Computed values

DFT (PBEsol) run on Sc4Pt2PdLi [R-3m] finished: heat of formation = -0.90 eV atom⁻¹